Computed values

Compound, Case, Functional, Remark, Result
amorphous InGaZnO4 with a low mass density of 5.53 g cm⁻³, "Zn atom (neighbours O at 1.85, 1.90 and 1.93 Å; nearest metal Ga at 3.01 Å; 2.41 Å from the defect) at an O vacancy holding one H (charge 0; as H on metal; the missing O was bonded to 2 In and 1 Zn; nearest metals In at 1.9 Å, In at 2.3 Å, Zn at 2.4 Å, In at 3.2 Å and Zn at 3.3 Å)", r2SCAN, a learned potential made the glass; this form is never the stable one in HSE06, atomic s spin population ρs in the PAW sphere 0.000 electrons; p-electron spin moment of the atom within its PAW sphere 0.003 electrons; d-projected spin population within the atomic PAW sphere 0.005 electrons
a-In2O3, "In atom (neighbours O at 2.04, 2.09 and 2.19 Å; nearest metal In at 3.19 Å; 2.46 Å from the defect) with the most spin in its sphere at an O vacancy holding one H (charge 0; as H on metal; the missing O was bonded to 3 In; nearest metals In at 2.1 Å, In at 2.5 Å, In at 2.5 Å, In at 3.3 Å and In at 3.6 Å)", HSE06 on r2SCAN geometries, a learned potential made the glass; it may ionize in a larger cell; this form is never the stable one in HSE06, atomic s spin population ρs in the PAW sphere 0.186 electrons; p-electron spin moment of the atom within its PAW sphere 0.098 electrons; d-projected spin population within the atomic PAW sphere -0.001 electrons
amorphous In-Ga-Zn oxide (In:Ga:Zn = 1:1:2), "O atom (neighbours Ga at 1.83 Å (which has 3 O), Zn at 1.95 Å (4 O), Zn at 1.97 Å (4 O); 2.77 Å from the defect) at an O vacancy (charge +1; the missing O was bonded to 1 In, 1 Ga and 2 Zn; nearest metals Ga at 1.9 Å, Zn at 1.9 Å, In at 2.1 Å, Zn at 2.4 Å and In at 3.3 Å)", HSE06 on r2SCAN geometries, a learned potential made the glass; it may ionize in a larger cell; this form is never the stable one in HSE06, atomic s spin population ρs in the PAW sphere 0.006 electrons; p-electron spin moment of the atom within its PAW sphere 0.057 electrons
non-crystalline Ga-Zn oxide of metal composition Ga:Zn = 5:1, "O atom (neighbours Ga at 1.90 Å (which has 4 O), Ga at 1.90 Å (3 O), Ga at 2.01 Å (5 O); 2.61 Å from the defect) at an O vacancy (charge +1; the missing O was bonded to 1 Ga and 2 Zn; nearest metals Ga at 1.9 Å, Zn at 2.3 Å, Zn at 2.5 Å, Ga at 3.3 Å and Ga at 3.5 Å)", r2SCAN, a learned potential made the glass; this form is never the stable one in HSE06, atomic s spin population ρs in the PAW sphere 0.008 electrons; p-electron spin moment of the atom within its PAW sphere 0.059 electrons
non-crystalline In-Zn oxide of metal composition In:Zn = 1:1, "In atom (neighbours O at 2.11, 2.15, 2.26, 2.31 and 2.38 Å; nearest metal Zn at 2.92 Å; 5.19 Å from the defect) with the most spin in its sphere at an O vacancy holding one H (charge 0; as H on metal; the missing O was bonded to 2 In and 2 Zn; nearest metals In at 2.0 Å, Zn at 2.1 Å, In at 2.2 Å, Zn at 2.3 Å and Zn at 3.0 Å)", r2SCAN, a learned potential made the glass; it may ionize in a larger cell; this form is never the stable one in HSE06, atomic s spin population ρs in the PAW sphere 0.063 electrons; p-electron spin moment of the atom within its PAW sphere 0.057 electrons; d-projected spin population within the atomic PAW sphere 0.012 electrons
amorphous In-Ga-Zn-O (In:Ga:Zn = 2:3:1), "O atom (neighbours Zn at 1.93 Å (which has 4 O), In at 2.09 Å (5 O), In at 2.23 Å (6 O); H at 2.02 Å; 2.02 Å from the defect) with the most spin in its sphere at interstitial H (charge 0; as H on metal; nearest metals Zn at 1.8 Å, Ga at 2.2 Å, In at 2.5 Å, Ga at 3.2 Å and Ga at 3.4 Å)", LAK on r2SCAN geometries, a learned potential made the glass; the structure isn't a minimum in HSE06; this form is never the stable one in HSE06, atomic s spin population ρs in the PAW sphere 0.011 electrons; p-electron spin moment of the atom within its PAW sphere 0.301 electrons
amorphous In-Ga-Zn oxide (In:Ga:Zn = 1:2:1), "Ga atom (neighbours O at 1.84, 1.87 and 1.91 Å; nearest metal Ga at 3.04 Å; 1.8 Å from the defect) with the most spin in its sphere at an O vacancy (charge +1; the missing O was bonded to 1 In, 2 Ga and 1 Zn; nearest metals Ga at 1.8 Å, In at 1.9 Å, Ga at 2.5 Å, Zn at 2.6 Å and Ga at 3.8 Å)", HSE06 on r2SCAN geometries, a learned potential made the glass; this form is never the stable one in HSE06, atomic s spin population ρs in the PAW sphere 0.079 electrons; p-electron spin moment of the atom within its PAW sphere 0.087 electrons; d-projected spin population within the atomic PAW sphere 0.009 electrons
amorphous In-Ga-Zn-O (In:Ga:Zn = 5:1:6), "Ga atom (neighbours O at 1.82, 1.90, 1.94 and 1.96 Å; H at 1.78 Å; nearest metal Zn at 3.11 Å; 1.78 Å from the defect) at interstitial H (charge 0; as H on metal; nearest metals Ga at 1.8 Å, Zn at 2.6 Å, Zn at 2.7 Å, Ga at 2.7 Å and In at 3.1 Å)", r2SCAN, a learned potential made the glass; this form is never the stable one in HSE06, atomic s spin population ρs in the PAW sphere -0.007 electrons; p-electron spin moment of the atom within its PAW sphere 0.001 electrons; d-projected spin population within the atomic PAW sphere 0.022 electrons